Calculations on orthorhombic Li2BaSrP2 (No. 44) with PET-OMAD-S (machine-learned potential) yield a bulk modulus of 41 GPa.
With PET-OMat-S (machine-learned potential), we obtain for Cd3TiRh4 (P4/mmm) a bulk modulus of 148 GPa.